Calculated properties

cubic carborundum (SiC) (F4̄3m), Shockley partial of 90° character, Burgers vector 1/6⟨112⟩, line along ⟨110⟩, glide plane (111), core structure: glide set, with the double-period reconstruction, dipole array with cores 15 Å apart by r2SCAN (remark: not checked against measurements) => min. bond angle (Si core) 94 °, largest bond angle in the Si core 134 °, min. ΔV_Voronoi/V_bulk, Si core -5.2 %, max. ΔV/V_bulk of the atomic Voronoi cells at the Si core 13.9 %